HSE predicts that Mg on Zn's site next to interstitial Zn in wurtzite ZnO (P63mc) (remark: Mg_Zn–Zn_i(+2) has rearranged away from the named sites; shallow levels aren't counted) has an only stable charge of 2 e.